We ran r2SCAN+rVV10 on the band of the bend of CH bonded to two C and two Mo (mixed with the skeletal bend at CH bonded to two C and two Mo; bend of CH bonded to two C and Mo; the 5th highest in wavenumber of 5 such; one mode per cell) at the reacting site after the step C5H5* → C5H4* + H* (earlier: Cp is adsorbed alone) on adsorbate-free Mo(110) (cell area 1.1 nm²) (remark: the product may have lower forms) and found that its contribution of the assigned motion to the band is 40 %.
We ran rev-vdW-DF2 on Co(CO)₃(NO) on NH-terminated TiN(111), with 1 ML NH in the next-layer N sites (coverage 1.08 × 10¹⁴ cm⁻², molecular state) (remark: not checked against measurements; an idealized termination) and found that its adsorption energy, negative when adsorption is favourable is -0.47 eV.
We ran binary-encounter-Bethe (BEB) theory on Hartree-Fock orbitals with an ωB97M-V threshold on gaseous MgCl(NiPr2) (name: chloro(diisopropylamido)magnesium) (remark: this method missed its lab check) and found that its maximum total electron-impact ionization cross section is 23.6 Å².
When the reaction Pt(CH3)2(CO)2(g) + 2 N2O(g) → Pt(s) + 4 CO(g) + 3 H2(g) + 2 N2(g) is calculated with ωB97M-V with measured sublimation enthalpies (remark: this method missed its lab check), the enthalpy change of the reaction at 298 K is -4.20 eV.
When a 4-atom Co cluster on bare AlN(10-10) (lowest form found, unreacted with the surface) is calculated with HSE06+D3(BJ)//r2SCAN+rVV10 (remark: the same calculation in r2SCAN+rVV10 missed its lab check), the energy released per atom when isolated adatoms aggregate into the cluster (positive if exothermic) is 0.34 eV, the cohesive energy per atom of the adsorbed cluster, including its bonding to the surface, vs. free atoms (positive = bound) is 2.69 eV and the fragmentation energy into adsorbed clusters of 2 and 2 atoms is -0.16 eV.
We ran ωB97M-V/SMD//B3LYP-D4 with no outer waters on the aqueous conversion of [Fe(C2O4)2(H2O)2]²⁻ (octahedral, quintet, ligand bound by 4 carboxyl O) to [Fe(C2O4)2(H2O)3]²⁻ (octahedral, quintet, ligand bound by 3 carboxyl O) (balanced by liquid water; ligand, in any protonation state: oxalate) (remark: not checked against measurements) and found that its standard Gibbs energy difference (products − reactants) at 25 °C is 32.7 kJ mol⁻¹.
When a CO overlayer on the Al/Cu-terminated θ-CuAl₂(101) surface (surface cell area 1.41 nm²) is calculated with RPBE//rev-vdW-DF2 (remark: not checked against measurements; the surface itself rearranges; at best metastable in rev-vdW-DF2; a forced packing, past saturation), the mean adsorption energy (per adsorbate, negative for favorable adsorption) at a surface density of 17.1 nm⁻² is 0.24 eV.
We ran harmonic transition-state theory on RPBE//rev-vdW-DF2 on the reaction Ru(CH2CHCHCH2)(PhEt)* → Ru(CH2CHCHCH2)* + PhEt* on Ru(0001) (PhEt: ethylbenzene) (remark: a bond is so stretched that an adsorbate may be little more than its pieces) and found that its log10 k_fwd (s⁻¹) at 200 °C is 8.0, its log10 k_fwd (s⁻¹) at 300 °C is 8.8 and its log10 k_fwd (s⁻¹) at 400 °C is 9.3.
When the etch step (*N)2(*NH)SiF + HCl(g) → (*N)2SiClF···*NH2 (HCl adding across the Si-N back bond (to *NH)) on amorphous Si3N4 with 4.3 NH2 and 4.3 NH per nm² (at the Si that starts bonded to F at 1.61, N at 1.70, N at 1.78 and N at 1.82 Å, 1.16 nm² cell) is calculated with r2SCAN+rVV10 (remark: one patch of a glass that a learned potential made; one site of one small amorphous model; the surface is metastable, as it has a lower form), the pre-reaction highest occupied energy level of the slab with respect to vacuum is -4.75 eV and the E_LUMO (slab, before reaction, vs. vacuum) is -0.89 eV.
We ran PBEsol on S randomly substituted for Rh in Rh [Fm3̄m] (N_defects/N_sites = 5.8/100) (remark: many defects may have changed form on relaxing) and found that its r.m.s. atomic displacement √⟨u²⟩ relative to the lattice sites is 0.18 Å and its largest principal strain against the perfect crystal at equal volume, in any cell, uncertain by up to 2 points is 0.4 %.
We ran r²SCAN on Ni solute at the CSL-matched Mo(110)‖Ru(0001) interface (areal solute density 1/1.05 nm⁻², commensurate 15:16 surface cells, θ = 24.7°, ε(Ru) = 3%, 0.9%) (remark: not checked against measurements; an idealized interface, with no sites tried inside the Ru) and found that its segregation energy at the preferred site with respect to the substitutional position in bulk Mo (negative = exothermic) is -0.76 eV.
We ran PW6B95-D3(BJ)//ωB97X-D3(BJ) on the gas-phase protolysis AlH(CH3)2 + CH3C(O)OH → Al(CH3C(O)O)(CH3)2 + H2 (remark: the same calculation in ωB97M-V missed its lab check on activation energies) and found that its ΔH‡ (298 K, singlet path, vs. separated reactants) is -115.5 kJ mol⁻¹.
When gaseous W(OMe)4 (name: tetramethoxotungsten) is calculated with G0W0@ωB97X-D3(BJ)//ωB97X-D3(BJ) (remark: not checked against measurements), the binding energy of occupied level 7 counted down from the HOMO, degenerate levels counted once is 12.1 eV, the binding energy of occupied level 8 counted down from the HOMO, degenerate levels counted once is 14.7 eV, the binding energy of occupied level 9 counted down from the HOMO, degenerate levels counted once is 14.9 eV, the binding energy of occupied level 10 counted down from the HOMO, degenerate levels counted once is 15.5 eV, the binding energy of occupied level 11 counted down from the HOMO, degenerate levels counted once is 15.5 eV and the binding energy of occupied level 12 counted down from the HOMO, degenerate levels counted once is 16.1 eV.
When Fe_Si at the Si core of the basal-plane 30° Shockley partial dislocation in SiC [P6₃mc] (4H polytype, Burgers vector 1/3⟨1-100⟩, line along ⟨11-20⟩, glide plane (0001), core structure: glide set, with its core atoms paired along the line, one defect per 12.3 Å of line) is calculated with r²SCAN (remark: not checked against measurements), the Fermi level above the bulk VBM at which the defect at the core changes between charge states +1 and 0 is 0.79 eV, the Fermi level above the bulk VBM at which the defect at the core changes between charge states 0 and -1 is 1.69 eV, the ε(+1/0) − E_VBM in the bulk is 0.52 eV and the ε(0/-1) − E_VBM in the bulk is 0.84 eV.
We ran r2SCAN-D4/SMD//B3LYP-D4 on Si–Si hydrolysis of SiH₂F-SiH₃ (silicon cluster model, aqueous, NH₃-assisted) (associative pathway, 3 additional explicit waters, etchant concentration 1 mol/L) (remark: this method missed its lab check) and found that its Gibbs free energy of the reactant complex relative to the separated reactants at 25 °C is 26.5 kJ mol⁻¹, its G_rel of the 1st TS (Si–O formation with 2-fold H transfer, 25 °C, separated reactants as reference) is 28.4 kJ mol⁻¹, its Gibbs free energy at 25 °C of adduct intermediate Int1 referenced to the infinitely separated reactants is 12.1 kJ mol⁻¹, its free energy of the second transition state (Si–Si bond breaking) with respect to the isolated reactants at 25 °C is 36.7 kJ mol⁻¹, its relative free energy of the bond-cleaved second intermediate bearing a new group on its center (25 °C, sum of isolated reactants set to zero) is 20.8 kJ mol⁻¹ and its Gibbs free energy change from the separated reactants to the product complex at 25 °C is -99.4 kJ mol⁻¹.
When an O atom (neighbours Ga at 1.85 Å (which has 4 O), Zn at 2.02 Å (4 O), Zn at 2.07 Å (4 O), Zn at 2.15 Å (5 O)) in amorphous Ga-Zn-O with Ga:Zn = 1:2 (defect-free, melt-quenched sample 3) is calculated with r2SCAN ΔSCF (remark: not checked against measurements; a learned potential made the glass), the ΔBE(O 1s) relative to the O mean in the defect-free film is 0.11 eV.
We ran r²SCAN on an O atom (bonded to 4 In; to 3 In and 1 Ga without the defect; 2.98 Å from the defect) at an O vacancy with one H 6.0 Å away (charge -1; as H on metal; the missing O was bonded to 1 In and 2 Ga; the metals nearest to the vacant site are In at 2.0 Å, Zn at 2.3 Å, Ga at 2.5 Å, Ga at 3.0 Å and In at 3.1 Å) in In-Ga-Zn oxide (amorphous, 2:3:1 metal atomic ratio) (remark: such values missed their lab check; a learned potential made the glass; it may ionize in a larger cell; metals trap two of the electrons, and in HSE06 such forms are almost never as stable as charge +1) and found that its electric quadrupole coupling constant C_Q of the O-17 nucleus is 3.59 MHz and its η (EFG) is 0.52.
When the band of the O-H stretch of OH bonded to Hf and Si (one mode per cell) at the reacting site before the step O-H* + O-HfCl3* → (O)2HfCl2* + HCl (earlier: HfCl4 binds at O-H and loses Cl as HCl) on Si(100)-(2×1), with one OH and one H on each dimer, and every OH on the same side of the row (1.2 nm² cell) is calculated with rev-vdW-DF2, the mean bond length ⟨r⟩ of the stretching bonds is 0.979 Å.
When an O atom (bonded to 1 In, 1 Ga and 1 Zn; 2.90 Å from the defect) at interstitial H (charge +1; as a hydroxyl; nearest metals Zn at 2.3 Å, Zn at 2.4 Å, Zn at 2.5 Å, Ga at 2.6 Å and In at 2.9 Å) in a-InGaZnO₄ (cooling rate 3 K/ps) is calculated with HSE06 on r2SCAN geometries (remark: such values missed their lab check; a learned potential made the glass; includes a lasting rearrangement of the glass), the electric quadrupole coupling constant C_Q of the O-17 nucleus is 5.17 MHz.
We ran DLPNO-CCSD(T)/CBS//B3LYP-D4 plus ωB97M-V/SMD solvation with no outer waters on the formation of [Ge(C₂H₄O₂)(OH)₃]⁻ and 2 H₂O from [Ge(OH)₅]⁻ and C₂H₆O₂ in water (ligand, in any protonation state: ethylene glycol) (remark: not checked against measurements, and ωB97M-V/SMD's mean absolute error on binding constants is 9.3 log units) and found that its log Keq at 25 °C is 3.7.
We ran LAK with a full core hole on r2SCAN geometries on an O atom (neighbours Ga at 1.84 Å (which has 4 O), Zn at 2.04 Å (3 O), Zn at 2.06 Å (4 O), Zn at 2.10 Å (5 O); 2.65 Å from the defect) at an O vacancy (charge 0; the missing O was bonded to 1 Ga and 2 Zn; nearest metals Ga at 1.5 Å, Zn at 1.6 Å, Zn at 2.5 Å, Ga at 3.2 Å and Ga at 3.5 Å) in amorphous Ga-Zn-O with Ga:Zn = 5:1 (broadening = 1 eV, energy calibrated to expt. ZnO peak) (remark: not checked against measurements; a learned potential made the glass) and found that its σ_peak (O K-edge absorption, 1st of 5 peaks) is 1.01 Mb, its X-ray absorption cross-section σ at the 2nd of 5 O K-edge peaks is 1.00 Mb, its oxygen K-edge X-ray absorption cross section at peak 3 of 5 is 0.73 Mb, its cross section at the 4th of 5 maxima in the O K-edge XANES is 0.62 Mb and its cross section at the 5th of 5 maxima in the O K-edge XANES is 0.35 Mb.
We ran HSE06 on the Cu_Hf defect in HfSiO₄ [I4₁/amd] (charge -2, spin 1/2, about C2v symmetry, nucleus: Cu with 4 O at 2.06 to 2.11 Å, part of the defect and with the most spin) (remark: transition-metal guests' couplings missed their lab check; much of the isotropic part may be the PAW potential's error; the orbital term is left out, and may be large) and found that its Fermi contact contribution to the ⁶³Cu hyperfine coupling is -255 MHz.
When vacancy-mediated Re diffusion in TiSi₂ [Cmcm] (on the Ti site, paired with a V_Ti, axes a < c < b, rich limits from the pure elements or spontaneous vacancy formation, competing phases ignored) is calculated with r²SCAN (remark: this method missed its lab check; an upper bound; diffusion in real samples may be far faster), the Q with thermal equilibrium vacancies (Ti-rich limit) is 7.26 eV and the Q with thermal equilibrium vacancies (Si-rich limit) is 5.85 eV.
When S migration by the vacancy mechanism in wurtzite ZnO [P63mc] (path: the lowest for long-range travel within one plane, on O's site, paired with a vacancy of O, charge +2) is calculated with PBEsol (remark: a rival form or path lies close; not checked against measurements), the lowest principal component of the activation elastic dipole tensor, transition state minus the orientation average of the ground state (positive if the crystal expands) is -9.6 eV, the middle principal value of the elastic dipole difference between the transition state and the orientational average of the ground state, positive for expansion is -4.0 eV and the highest principal value of the activation elastic dipole tensor (saddle point minus orientation-averaged ground state, positive for expansion) is -0.3 eV.